Calculated properties

crystal & symmetry & system & method & result & expt. \\
\hline
ScAuSi & F4̄3m, no. 216 & (110) face & r²SCAN & work function 3.47 eV & - \\
CaFeCoB₆ & Imm2, no. 44 & - & r²SCAN & bulk modulus K 207 GPa & - \\
MgBeTe₂ & I4̄2d, no. 122 & - & r²SCAN+rVV10 & formation energy from the elements -0.71 eV/atom & - \\
CuPdO3 & P-1 & - & r²SCAN+U with the gap of HSE06, with independent particles & Im(ñ) of the film at 248 nm 2.39; film refractive index at 248 nm 2.45 & - \\
SrCa₆Pd₃O₁₂ & C2, no. 5 & gap: HSE06 & Meep, on r²SCAN with the gap of HSE06 & best focus (BF) difference between two pitches on the photomask 10.3 nm; image contrast of the mask's dense lines 100 % & - \\
ErTaO₄ & P2/c, no. 13 & temperature: 300 & Boltzmann equation in r²SCAN & orientationally averaged κ_lat at 300 K from r2SCAN 6.5 W/mK; κ_lat along the lowest-conductivity axis (T = 300 K, BTE, r²SCAN) 4.45 W/mK; max/min LTC anisotropy at 300 K (DFT-r2SCAN + BTE) 1.88; mean phonon Γ/ω at 300 K (r2SCAN BTE) 2.00 %; off-diagonal share of the lattice thermal conductivity at 300 K from r2SCAN Boltzmann transport 4.94 % & - \\
Ti₃Nb₂C₃N₂ & P6₃mc, no. 186 & - & linear response in r²SCAN & electron-phonon coupling constant 0.59 & - \\
Be2Si3CN4 & C2 & - & r²SCAN with the gap of HSE06, with independent particles & largest principal static electronic refractive index n(0) 2.13; oscillator energy in the single-oscillator model of refractive index dispersion 10.5 eV & - \\
CaGdTiMoO₆ & P2₁, no. 4 & - & derived from displacements and Berry phases for the dielectric response (r²SCAN+U) & average frequency ω_avg of the polar lattice vibrations 170 cm⁻¹ & - \\
Bi2Ti3O9 & P21/m & - & r²SCANh & formation energy from the elements -2.59 eV/atom & - \\
SrPbZnWO₆ & I4̄, no. 82 & gap: HSE06, wavelength: 248, period: 100, width: 30, height: 150 & Meep, on PBEsol with the gap of HSE06 & wire-grid polarizer extinction ratio at 248 nm 31.7 dB; WGP transmittance at 248 nm 33 % & - \\
Cu₂ZnO₄ & I4₁/amd, no. 141 & temperature: 300 & r²SCAN+U & lattice thermal conductivity along the most conductive direction at 300 K (BTE, r2SCAN+U) 32.76 W/mK; orientation-averaged κph at 300 K with all elements monoisotopic (Boltzmann transport, r2SCAN with a Hubbard U correction) 25.26 W/mK; r2SCAN+U BTE 4ph share of heat-carrying phonon scattering at T = 300 K 7.2 %; r2SCAN+U BTE phonon MFP at 50% thermal conductivity accumulation at 300 K 46.7 nm; r2SCAN+U phonon thermal conductivity in the a direction at 300 K from Boltzmann transport theory 32.76 W/mK; b-axis κL at 300 K from the phonon BTE with r2SCAN+U 32.76 W/mK & - \\
ScNb₃O₆ & P6₃/mcm, no. 193 & - & r²SCANh & computed lowest direct bandgap 1.65 eV; computed band gap including spin-orbit coupling 1.61 eV; density 5.92 g/cm3; E_hull (compound itself excluded from the hull) -47 meV/atom & - \\
Ba₁₃GeO₁₄ & P2₁/m, no. 11 & gap: HSE06, wavelength: 589, thickness: 500 & r²SCAN & computed Kane parameter Ep for the transition across the lowest direct bandgap 0.01 eV & - \\
ScInSe₂ & R3̄m, no. 166 & temperature: 600, bands: hse06, doping: 21 & Boltzmann transport at a constant relaxation time (r²SCAN's bands fitted to HSE06's, with spin-orbit coupling) & n-type Seebeck coefficient S (CRTA, n = 10²¹ cm⁻³, T = 600 K) -105 μV K⁻¹; electron conductivity effective mass at n = 10²¹ cm⁻³ and 600 K 0.81 m0; electron complexity factor at 600 K and n = 10²¹ cm⁻³ 3.6; doping-optimized n-type power factor at 600 K for a 10 fs scattering time 38.1 μW/(cm K²); (S²σ)_max for electron doping along the highest-PF axis (CRTA, τ = 10 fs, T = 600 K) 55.3 μW/(cm K²); thermoelectric power factor (PF) anisotropy ratio, best/worst axis, with electron doping optimized for the best axis (T = 600 K) 5.7 & - \\
Bi₂MoO₆ & Pca2₁, no. 29 & - & r²SCAN with independent particles and HSE06's gap & Abbe number Vd 18.1; polarization anisotropy of the absorption onset 0.29 eV; high-frequency dielectric constant ε∞ in the independent-particle approximation 5.72; photovoltaic efficiency limit for an absorber thickness of 500 nm 1.4 %; α at λ = 589 nm 0.00 per μm & - \\
CaSO4 & I41/amd & temperature: 300 & r²SCAN & max. principal κL (300 K, BTE, r2SCAN) 9.97 W/mK; isotopically pure average lattice thermal conductivity at 300 K (r2SCAN, BTE) 7.18 W/mK; relative weight of four-phonon processes in the scattering of heat-conducting phonons at 300 K (r2SCAN Boltzmann transport) 14.6 %; phonon mean-free-path at a normalised accumulated thermal conductivity of 0.5 at 300 K (Peierls–Boltzmann equation, r²SCAN) 16.1 nm; BTE-calculated LTC along the a axis at 300 K using r2SCAN 5.66 W/mK; b-axis lattice thermal conductivity at 300 K from the Boltzmann transport equation with r2SCAN 5.66 W/mK & CaSO4 (anhydrite, Cmcm): thermal conductivity = 4.76 W/(m K) (polycrystal, 298 K) \\
CaIn₅Pb₂ & P4/mmm, no. 123 & - & r²SCAN & formation energy from the elements -0.17 eV/atom & - \\
GeTe₃ & P4/mmm, no. 123 & - & r²SCAN+rVV10 & current spin polarization P (majority minus minority) 0.00 %; r.m.s. velocity on the Fermi surface 15.89 10⁵ m/s; min. plasma freq. over all directions 7.96 eV; resistivity–mean free path product 12.4 10⁻¹⁶ Ω m²; ρ0λ along the optimal transport axis 11.8 10⁻¹⁶ Ω m²; ρ × λ (worst-case axis) 12.8 10⁻¹⁶ Ω m² & - \\
Mn3BeSi4 & P4/mmm & - & PBEsol & ωln 26.2 meV; λL (clean limit) 83 nm; ξ0 (clean limit) 2274 nm; λ⟨ω²⟩ 327 meV² & - \\
In₄Al₄SnSiTe₈ & P4̄, no. 81 & - & HSE06 & computed band gap Eg 1.78 eV & - \\
Mn₂Al₂HfON₄ & R3m, no. 160 & - & r²SCAN & formation energy from the elements -1.55 eV/atom & - \\
MgTi4O3 & R-3m & (0001) surface & r²SCAN & work function 4.33 eV & - \\
ordered Sn₀.₅Ge₀.₅S & Pmn2₁, no. 31 & - & rev-vdW-DF2 & net spin moment 0.00 Bohr magnetons per atom & - \\
SrCuBS4 & P42/mnm & - & HSE06 & computed band gap Eg 1.15 eV & - \\
TmTa₅B₁₂ & Pmmm, no. 47 & - & r²SCAN with the coupling to phonons & electronic specific heat coefficient γ calculated with r2SCAN 18.72 mJ/(mol K²) & - \\
ZnGeAs2 & Pbam & (100) surface & r²SCAN+rVV10 & surface energy γ 0.42 J/m^2 & - \\
BiSbTe₃ & P2₁/m, no. 11 & temperature: 600, bands: hse06, carriers: holes, doping: 19 & strained cells' stresses (r²SCAN+rVV10) & longitudinal modulus M passed to AMSET 54 GPa & - \\
ZnAlNOF₆ & Pnma, no. 62 & - & r²SCAN & computed band gap Eg 2.43 eV & - \\
AgGaTe2 & I-42d & temperature: 600, bands: hse06, carriers: holes, doping: 19 & r²SCAN's bands fitted to HSE06's (with spin-orbit coupling) & input bandgap (HSE06+SOC) 1.06 eV & - \\
IrSiSe3 & P-31m & - & r²SCAN+rVV10 & density 6.89 g/cm3; E_hull (compound itself excluded from the hull) 137 meV/atom; cohesive energy 4.48 eV/atom & - \\
Ag₃Cu₃P₂S₈ & P1, no. 1 & (011̄) face & r²SCAN & surface energy γ 0.19 J/m^2 & - \\